compound	space group	method	remark	result
Ni2N	P42/mnm	OFR2	-	density of electronic states g(E) within roughly 0.2 eV on either side of the Fermi level 1.079 states/eV per atom
scandium gallium aluminum nitride Sc<sub>3</sub>Ga<sub>2</sub>Al<sub>2</sub>N<sub>7</sub>	R3m	PET-OMat-S (machine-learned potential)	-	V/N 10.1 A^3/atom
zirconium platinum sulfide ZrPt<sub>2</sub>S<sub>6</sub>	C2/m	vdW-DF-cx	-	direction-averaged hole mass m<sub>h</sub> (harmonic mean) 1.947 m_e
nickel vanadium antimonide NiVSb<sub>2</sub>	P6<sub>3</sub>/mmc	GGA-PBEsol	-	B<sub>0</sub> 126 GPa
iron rhodium silicide Fe<sub>2</sub>Rh<sub>5</sub>Si	Pbam	SOGGA	-	density of electronic states g(E) within roughly 0.4 eV on either side of the Fermi level 0.944 states/eV per atom; electron spin polarization in an energy window around E<sub>F</sub> -5.67 %; largest atomic spin magnetic moment 3.090 Bohr magnetons
Mg<sub>4</sub>GaPb intermetallic	Fd-3m	BEEF-vdW	doubtful: it includes the strain energy of another functional's geometry	relative energy E<sub>rel</sub> (reference: P4/mmm ordering) -0.825 meV atom⁻¹
sodium tantalum oxide NaTaO<sub>2</sub>	P6<sub>3</sub>/mmc	GGA-PBEsol	-	wavenumber of the lowest-lying optical phonon at the Brillouin zone centre (negative if imaginary) 58.18 cm^-1; direction-averaged optical dielectric constant 7.383; directionally averaged long-wavelength refractive index 2.717
SnSc<sub>2</sub>Se<sub>2</sub>Te<sub>2</sub>	P1	SevenNet-0+D3(BJ) (machine-learned potential)	-	transverse acoustic velocity v<sub>T</sub> in polycrystalline form 1.733 km/s; Debye temperature from elastic constants 192.1 K